With r2SCAN+U, we obtain for MgMnSiO<sub>4</sub> in Pnma, no. 62 (element: Mg) a calculated energy gap E<sub>g</sub> of the framework with all Mg atoms removed of 1.15 eV.